DFT results

The (11-20) surface of Co2PdNi in P-6m2 (6.4 Å film) was studied in PET-OMat-S (machine-learned potential), where its surface energy per unit area equals 2.0 J m⁻². RuRh2Pt in I4/mmm was studied in PET-OMat-S (machine-learned potential), where its wavenumber of the lowest-lying optical phonon at the Brillouin zone centre (negative if imaginary) equals 149.3 cm^-1. The (100) surface of Sr2CoWO6 in I4/m (8.3 Å film) was studied in r2SCAN+rVV10 (remark: not the ground state), where its net spin moment equals 0.3 μB per atom. NaBeSb in P63/mmc was studied in DFT-HSE06, where its unit-cell parameter a equals 4.142 Å, its c equals 9.318 Å, its ρ equals 3.689 g cm⁻³, its average nearest-neighbor distance equals 2.707 Å and its separation of the closest pair of atoms equals 2.391 Å. In experiments on it, a = 4.144, c = 9.32 Å (Ni2In type, X-ray diffraction) and the density is 3.71 g/cm³ (Ni2In type, directly measured density). A neutral K antisite on the Na site in KNaMg2P2 in P4mm (periodic cell with 24 atoms) was studied in DFT-HSE06, where its calculated largest energy gap near the Fermi level equals 2.243 eV and its calculated electronic gap between occupied and empty levels equals 2.243 eV. Mo substituting for Ta in TaPd in P4/nmm (1 in 16) was studied in HISS, where its density of electronic states g(E) within roughly 0.4 eV on either side of the Fermi level equals 0.405 states/eV per atom. Within rVV10, V2NbMoTe8 in Pmm2 is found to have a density of electronic states g(E) within roughly 0.4 eV on either side of the Fermi level of 0.582 states/eV per atom, an electron spin polarization in an energy window around E_F of -4.32 % and a maximum spin magnetic moment on a single atom of 1.038 μB. Within r2SCAN+rVV10+SOC, NbB3 in C2/c is found to have a density of electronic states g(E) within roughly 0.4 eV on either side of the Fermi level of 0.234 states/eV per atom. Within HISS, a (010)-oriented surface of Ag2TlAsS4 in I222 (6.8 Å thin film) is found to have a VBM depth below vacuum of 6.3 eV. Zn incorporated on the Tl sublattice in PdTl2Br2Cl4 in I4/mmm (on 1 of 8 sublattice sites) was studied in DFT-HSE06, where its calculated largest energy gap near the Fermi level equals 1.149 eV and its calculated electronic gap between occupied and empty levels equals 0.000 eV. RbSnCl3 in P2_1/m was studied in DFT (LDA), where its mean atomic volume equals 29 A^3/atom. A (100)-oriented surface of CdHg2Zn2Te5 in I-4m2 (6.7 Å thin film) was studied in DFT (LDA) (remark: doubtful: it includes the strain energy of another functional's geometry), where its surface energy per unit area equals 0.4 J m⁻².